Simulation summary

r2SCANh run on Tl (P63/mmc) finished: Debye temperature = 93.2 K [expt.: Debye temperature 100 K (hexagonal, mean characteristic temperature)]